When an originally pristine wurtzite-type ZnO(10-10) surface carrying 17.9 H adatoms per nm² (1.34 nm² cell) is calculated with r2SCAN+rVV10 (remark: a rebuilt layer, which a real surface needn't reach), the change in the vacuum level from the unmodified surface, with potentials aligned deep in the slab is -0.03 eV.

When initially bare bixbyite In2O3(111), after replacing 5.1 O per nm² by S (1.78 nm² cell) is calculated with HSE06//r2SCAN+rVV10, the change in the vacuum level from the unmodified surface, with potentials aligned deep in the slab is 0.86 eV.

We ran RPBE//r2SCAN+rVV10 on β-Si3N4(0001) with 6.0 OH per nm² and 6.0 NH per nm², after exchanging 6.0 OH per nm² for F (1.50 nm² cell) (remark: the starting surface has a lower form) and found that its change in the vacuum level from the unmodified surface, with potentials aligned deep in the slab is -0.31 eV.

When amorphous HfO2 with 6.7 × 10¹⁴ OH cm⁻² originally, after conversion of 5.0 × 10¹⁴ cm⁻² of them to F (1.20 nm² cell) is calculated with rev-vdW-DF2//r2SCAN+rVV10 (remark: a rebuilt layer, which a real surface needn't reach; one patch of a glass that a learned potential made), the change in the vacuum level from the unmodified surface, with potentials aligned deep in the slab is 1.36 eV.

We ran r2SCAN+rVV10 on initially clean GaN(10-10) with 1.0 adsorbed HCl molecules per nm² (0.99 nm² cell) and found that its change in the vacuum level from the unmodified surface, with potentials aligned deep in the slab is 0.45 eV.

When Si0.5Ge0.5(100)-(2×1), one H per dimer atom, with 0.8 HCl nm⁻² adsorbed (1.23 nm² cell) is calculated with RPBE//r2SCAN+rVV10 (remark: a rebuilt layer, which a real surface needn't reach; one random arrangement of the alloy; r2SCAN+rVV10 missed its lab check on level shifts), the change in the vacuum level from the unmodified surface, with potentials aligned deep in the slab is 0.18 eV.

When a rearranged form of amorphous SiO2 with F, after replacing 1.4 O per nm² by 2 F each (1.45 nm² cell) is calculated with r2SCAN+rVV10 (remark: one patch of a glass that a learned potential made), the change in the vacuum level from the unmodified surface, with potentials aligned deep in the slab is 0.02 eV.

We ran HSE06//r2SCAN+rVV10 on Si(100) 2×1 with both atoms of every dimer bearing one H, and F in place of 1.7 H per nm² (1.18 nm² cell) (remark: r2SCAN+rVV10 missed its lab check on level shifts) and found that its change in the vacuum level from the unmodified surface, with potentials aligned deep in the slab is 0.41 eV.

We ran rev-vdW-DF2//r2SCAN+rVV10 on initially clean monoclinic ZrO2(-111) with 0.8 × 10¹⁴ O atoms per cm² replaced, each by 2 F atoms (1.33 nm² cell) and found that its change in the vacuum level from the unmodified surface, with potentials aligned deep in the slab is 0.07 eV.

When hydroxylated β-Ga2O3(010) (starting terminal/bridging OH = 5.8/5.8 nm⁻²) with Br substituting for OH at a coverage of 5.8 Br nm⁻² (1.37 nm² cell) is calculated with rev-vdW-DF2//r2SCAN+rVV10, the change in the vacuum level from the unmodified surface, with potentials aligned deep in the slab is 1.05 eV.

When initially bare anatase TiO2(101), after adsorbing 1.7 HCl per nm² (1.16 nm² cell) is calculated with rev-vdW-DF2//r2SCAN+rVV10, the change in the vacuum level from the unmodified surface, with potentials aligned deep in the slab is 0.40 eV.

We ran RPBE//r2SCAN+rVV10 on initially clean MgO(100) with 17.0 adsorbed HF molecules per nm² (1.41 nm² cell) (remark: a rebuilt layer, which a real surface needn't reach) and found that its change in the vacuum level from the unmodified surface, with potentials aligned deep in the slab is 2.30 eV.

When initially pristine α-MoO3(010) with HF adsorbed at 5.4 nm⁻² (1.29 nm² cell) is calculated with RPBE//r2SCAN+rVV10 (remark: a rebuilt layer, which a real surface needn't reach; the slab may be too thin), the change in the vacuum level from the unmodified surface, with potentials aligned deep in the slab is -0.79 eV.

When a rearranged OH-bearing amorphous InGaZnO4 surface at an adsorbed HCl coverage of 1.7 nm⁻² (1.16 nm² cell) is calculated with HSE06//r2SCAN+rVV10 (remark: a rebuilt layer, which a real surface needn't reach; one patch of a glass that a learned potential made), the change in the vacuum level from the unmodified surface, with potentials aligned deep in the slab is 0.40 eV.

When initially bare α-Al2O3(0001), after adsorbing 5.1 HCl per nm² (1.37 nm² cell) is calculated with rev-vdW-DF2//r2SCAN+rVV10, the change in the vacuum level from the unmodified surface, with potentials aligned deep in the slab is 2.37 eV.

When AlN(0001) with 75% of the surface Al atoms terminated by NH2 and 25% by NH3, after replacement of 3.0 NH2/nm² with F (1.00 nm² cell) is calculated with r2SCAN+rVV10 (remark: the polar slab has an unscreened field), the change in the vacuum level from the unmodified surface, with potentials aligned deep in the slab is 0.50 eV.

We ran r2SCAN+rVV10 on initially unpassivated, dimerized diamond (100) in the symmetric (2×1) structure, after adsorbing 7.9 hydrogen atoms per nm² (1.01 nm² cell) (remark: r2SCAN+rVV10's magnetism here may be an artefact; this method missed its lab check on level shifts) and found that its change in the vacuum level from the unmodified surface, with potentials aligned deep in the slab is -1.43 eV.

We ran rev-vdW-DF2//r2SCAN+rVV10 on initially bare NiO(100), after replacing 5.8 O per nm² by 2 Cl each (1.38 nm² cell) (remark: a rebuilt layer, which a real surface needn't reach) and found that its change in the vacuum level from the unmodified surface, with potentials aligned deep in the slab is 1.37 eV.

When the hydroxylated (0001) face of hexagonal-phase La2O3 in a rearranged configuration with OH, after exchanging 10.0 OH per square nanometer for fluorine (1.20 nm² cell) is calculated with rev-vdW-DF2//r2SCAN+rVV10 (remark: a rebuilt layer, which a real surface needn't reach), the change in the vacuum level from the unmodified surface, with potentials aligned deep in the slab is 1.43 eV.